zinc-blende boron nitride by r²SCAN => vibrational Helmholtz free energy at 50 K 159 meV per atom, vibrational Helmholtz free energy at 100 K 159 meV per atom, vibrational Helmholtz free energy at 200 K 159 meV per atom, vibrational Helmholtz free energy at 298 K 157 meV per atom, vibrational Helmholtz free energy at 600 K 133 meV per atom, vibrational Helmholtz free energy at 1000 K 60 meV per atom
cubic ZrNiBi (space group F-43m, no. 216) by r²SCAN => vibrational Helmholtz free energy at 50 K 23 meV per atom, vibrational Helmholtz free energy at 100 K 18 meV per atom, vibrational Helmholtz free energy at 200 K -6 meV per atom, vibrational Helmholtz free energy at 298 K -42 meV per atom, vibrational Helmholtz free energy at 600 K -195 meV per atom, vibrational Helmholtz free energy at 1000 K -458 meV per atom
cubic Bi4Ge3O12 (bismuth germanate) (space group I-43d, no. 220) by r²SCAN => vibrational Helmholtz free energy at 50 K 62 meV per atom, vibrational Helmholtz free energy at 100 K 59 meV per atom, vibrational Helmholtz free energy at 200 K 46 meV per atom, vibrational Helmholtz free energy at 298 K 25 meV per atom, vibrational Helmholtz free energy at 600 K -77 meV per atom, vibrational Helmholtz free energy at 1000 K -266 meV per atom
monoclinic Cs2CO3 (cesium carbonate) (space group P2_1/c, no. 14) by r²SCAN => vibrational Helmholtz free energy at 50 K 73 meV per atom, vibrational Helmholtz free energy at 100 K 67 meV per atom, vibrational Helmholtz free energy at 200 K 45 meV per atom, vibrational Helmholtz free energy at 298 K 15 meV per atom, vibrational Helmholtz free energy at 600 K -113 meV per atom, vibrational Helmholtz free energy at 1000 K -334 meV per atom
HgZnTe2 (space group Pmn21) by r²SCAN+rVV10 => vibrational Helmholtz free energy at 50 K 17 meV per atom, vibrational Helmholtz free energy at 100 K 8 meV per atom, vibrational Helmholtz free energy at 200 K -25 meV per atom, vibrational Helmholtz free energy at 298 K -69 meV per atom, vibrational Helmholtz free energy at 600 K -248 meV per atom, vibrational Helmholtz free energy at 1000 K -546 meV per atom
monoclinic CaGe2NbO7 (space group C2, no. 5) by r²SCAN => vibrational Helmholtz free energy at 50 K 71 meV per atom, vibrational Helmholtz free energy at 100 K 69 meV per atom, vibrational Helmholtz free energy at 200 K 60 meV per atom, vibrational Helmholtz free energy at 298 K 43 meV per atom, vibrational Helmholtz free energy at 600 K -43 meV per atom, vibrational Helmholtz free energy at 1000 K -211 meV per atom
FeGe(BO3)2 (space group P-1) by r²SCAN+U => vibrational Helmholtz free energy at 50 K 104 meV per atom, vibrational Helmholtz free energy at 100 K 103 meV per atom, vibrational Helmholtz free energy at 200 K 99 meV per atom, vibrational Helmholtz free energy at 298 K 88 meV per atom, vibrational Helmholtz free energy at 600 K 28 meV per atom, vibrational Helmholtz free energy at 1000 K -102 meV per atom
α-potassium bifluoride (space group I4/mcm, no. 140) by r²SCAN => vibrational Helmholtz free energy at 50 K 88 meV per atom, vibrational Helmholtz free energy at 100 K 85 meV per atom, vibrational Helmholtz free energy at 200 K 71 meV per atom, vibrational Helmholtz free energy at 298 K 49 meV per atom, vibrational Helmholtz free energy at 600 K -53 meV per atom, vibrational Helmholtz free energy at 1000 K -237 meV per atom
rhombohedral Cu3(PO4)F3 (space group R3, no. 146) by r²SCAN => vibrational Helmholtz free energy at 50 K 69 meV per atom, vibrational Helmholtz free energy at 100 K 66 meV per atom, vibrational Helmholtz free energy at 200 K 54 meV per atom, vibrational Helmholtz free energy at 298 K 33 meV per atom, vibrational Helmholtz free energy at 600 K -64 meV per atom, vibrational Helmholtz free energy at 1000 K -246 meV per atom
ScHBrCl (space group P63mc) by r²SCAN+rVV10 => vibrational Helmholtz free energy at 50 K 78 meV per atom, vibrational Helmholtz free energy at 100 K 76 meV per atom, vibrational Helmholtz free energy at 200 K 63 meV per atom, vibrational Helmholtz free energy at 298 K 43 meV per atom, vibrational Helmholtz free energy at 600 K -54 meV per atom, vibrational Helmholtz free energy at 1000 K -235 meV per atom
rhombohedral InGaO3 (space group R-3, no. 148) by r²SCAN => vibrational Helmholtz free energy at 50 K 65 meV per atom, vibrational Helmholtz free energy at 100 K 64 meV per atom, vibrational Helmholtz free energy at 200 K 56 meV per atom, vibrational Helmholtz free energy at 298 K 40 meV per atom, vibrational Helmholtz free energy at 600 K -44 meV per atom, vibrational Helmholtz free energy at 1000 K -212 meV per atom
spinel zinc cobaltite by r²SCAN+U => vibrational Helmholtz free energy at 50 K 83 meV per atom, vibrational Helmholtz free energy at 100 K 82 meV per atom, vibrational Helmholtz free energy at 200 K 77 meV per atom, vibrational Helmholtz free energy at 298 K 66 meV per atom, vibrational Helmholtz free energy at 600 K 0.0 meV per atom, vibrational Helmholtz free energy at 1000 K -141 meV per atom
La2TeO6 (space group P212121) by r²SCAN => vibrational Helmholtz free energy at 50 K 62 meV per atom, vibrational Helmholtz free energy at 100 K 60 meV per atom, vibrational Helmholtz free energy at 200 K 49 meV per atom, vibrational Helmholtz free energy at 298 K 31 meV per atom, vibrational Helmholtz free energy at 600 K -63 meV per atom, vibrational Helmholtz free energy at 1000 K -242 meV per atom
monoclinic SiOF2 (space group P2_1, no. 4) by r²SCAN+rVV10 => vibrational Helmholtz free energy at 50 K 86 meV per atom, vibrational Helmholtz free energy at 100 K 83 meV per atom, vibrational Helmholtz free energy at 200 K 71 meV per atom, vibrational Helmholtz free energy at 298 K 52 meV per atom, vibrational Helmholtz free energy at 600 K -37 meV per atom, vibrational Helmholtz free energy at 1000 K -207 meV per atom
trigonal Zr2N2S (space group P-3m1, no. 164) by r²SCAN => vibrational Helmholtz free energy at 50 K 64 meV per atom, vibrational Helmholtz free energy at 100 K 63 meV per atom, vibrational Helmholtz free energy at 200 K 54 meV per atom, vibrational Helmholtz free energy at 298 K 38 meV per atom, vibrational Helmholtz free energy at 600 K -49 meV per atom, vibrational Helmholtz free energy at 1000 K -220 meV per atom
La3Ru (space group Pnma) by r²SCAN => vibrational Helmholtz free energy at 50 K 12 meV per atom, vibrational Helmholtz free energy at 100 K 2 meV per atom, vibrational Helmholtz free energy at 200 K -35 meV per atom, vibrational Helmholtz free energy at 298 K -83 meV per atom, vibrational Helmholtz free energy at 600 K -277 meV per atom, vibrational Helmholtz free energy at 1000 K -594 meV per atom